Within harmonic transition-state theory on rev-vdW-DF2, the reaction Al(CH3)2* + RuCl4* → Al(CH3)2Cl* + RuCl3* on the Al-terminated RuAl(100) surface (remark: this method missed its lab check on barriers) is found to have a log10 of the forward rate constant in s⁻¹ (200 °C, per site at unit coverages) of 11.0, a log10 of the forward rate constant in s⁻¹ (300 °C, per site at unit coverages) of 11.3 and a log10 of the forward rate constant in s⁻¹ (400 °C, per site at unit coverages) of 11.5. the gas-phase dissociative ionization e⁻ + AlMeBr → AlMe + Br⁺ + 2 e⁻ was studied in CCSD(T)//ωB97X-D3(BJ) (remark: not checked against measurements), where its thermochemical threshold energy at 0 K equals 14.53 eV. Within rev-vdW-DF2, the band of the rock of NH2 bonded to Si (the highest in wavenumber of 3 such; one mode per cell) at the reacting site after the step N-H* + Hf(NEtMe)4 → N-Hf(NEtMe)3* + HNEtMe on β-Si3N4(0001) surface terminated with 6.0 NH2 and 6.0 NH per nm² (1.5 nm² cell) (remark: such values missed their lab check in r2SCAN+rVV10; the product may have lower forms) is found to have a harmonic wavenumber of 907 cm-1. OH⁻ formation from P(OH)2 by gas-phase DEA with loss of neutral P(OH) was studied in r2SCAN-D4//ωB97X-D3(BJ) (remark: not checked against measurements), where its thermochemical threshold energy at 0 K equals 2.36 eV. Within harmonic transition-state theory on RPBE//rev-vdW-DF2, the elementary step CH3CHNHCH3* + * → CH3CNHCH3* + H* on Ru(10-15) is found to have a log10 of the forward rate constant in s⁻¹ (200 °C) of 8.3, a log10 of the forward rate constant in s⁻¹ (300 °C) of 9.2, a log10 of the forward rate constant in s⁻¹ (400 °C) of 9.8 and a log10 of the backward rate constant in s⁻¹ (300 °C, per site at unit coverages) of 6.8. Within RPBE//rev-vdW-DF2, the dissociation of adsorbed CH2CH to adsorbed C2H2 and H on Sc/Si-terminated ScSi(010) (unit cell with c < a < b) is found to have an activation barrier from the adsorbed reactant of 1.40 eV. Within r2SCAN+rVV10, an unsupported 6-cation-layer Hf0.5Zr0.5O2 (001) slab cleaved from the monoclinic P21/c phase (Hf and Zr in alternate planes, with 2 H2O taken up on each face per 27 Å² cell) (remark: not checked against measurements; sensitive to the arrangement of H) is found to have a change from the bulk in the spacing between cation layers 1 and 2 (counted from the face with the higher vacuum level) of 1.1 %, a change from the bulk in the spacing between cation layers 2 and 3 (counted from the face with the higher vacuum level) of 0.1 %, a change from the bulk in the spacing between cation layers 3 and 4 (counted from the face with the higher vacuum level) of 0.2 %, a change from the bulk in the spacing between cation layers 4 and 5 (counted from the face with the higher vacuum level) of 0.0 % and a change from the bulk in the spacing between cation layers 5 and 6 (counted from the face with the higher vacuum level) of 0.9 %. hydroxylated monoclinic HfO2(-111), with 2.3 terminal OH and 2.3 bridging OH per nm², after adsorbing 6.1 HCl per nm² (1.31 nm² cell) was studied in r2SCAN+rVV10, where its shift of the vacuum level from the unmodified surface (against the potential deep in the slab) equals 1.29 eV. Vacancy-assisted diffusion of substitutional germanium on titanium sites in C54-TiSi2 (path: the lowest for long-range travel along one line) was studied in PBEsol (remark: a rival form or path lies close; not checked against measurements), where its migration barrier at a hydrostatic volume change of -1.5% equals 3.625 eV, its migration barrier at a hydrostatic volume change of +1.5% equals 3.276 eV, its migration barrier at +2% biaxial strain in the (001) plane equals 3.127 eV, its migration barrier at -1% strain under uniaxial stress along [100] equals 3.487 eV and its migration barrier at +1% strain under uniaxial stress along [100] equals 3.400 eV. RuO4 adsorbed on a full inhibitor layer of butyltrihydroxysilane (bound by Si(nBu)(OH)3 + H* → SiC4H11O2* + H2O; 2.8 per nm²) on amorphous SiO2 with 4.1 OH/nm² (1.45 nm² cell) was studied in transition-state theory on r2SCAN+rVV10 (remark: not checked against measurements; one patch of a glass that a learned potential made; the slab has a lower form; with estimated vibrations), where its Arrhenius activation energy of molecular desorption (250 °C) equals 0.36 eV, its log10 of the prefactor of molecular desorption in s⁻¹ (250 °C) equals 15.4, its log10 of the rate constant of molecular desorption in s⁻¹ (150 °C) equals 11.1, its log10 of the rate constant of molecular desorption in s⁻¹ (250 °C) equals 11.9 and its log10 of the rate constant of molecular desorption in s⁻¹ (350 °C) equals 12.5. Within HSE06 on r2SCAN geometries, an In atom (bonded to 6 O; to 5 O without the defect; 3.63 Å from the defect) at an O vacancy holding one H (charge +1; as H on metal; the missing O was bonded to 1 In, 1 Ga and 1 Zn; nearest metals Ga at 1.7 Å, Zn at 2.1 Å, In at 2.1 Å, In at 3.6 Å and In at 3.8 Å) in amorphous 2:1:1 indium-gallium-zinc oxide (remark: such values missed their lab check, which had only other elements; a learned potential made the glass) is found to have a quadrupole coupling C_Q of ¹¹⁵In of 273 MHz. Within RPBE, the jump of one host Al atom into a neighboring Al vacancy in Al3Hf (space group I4/mmm) (2.77 Å jump with fractional vector -0.5, -0.5, 0, from the 4d Al site to an equivalent one, D022 structure) (remark: not checked against measurements) is found to have an energy barrier of 0.64 eV.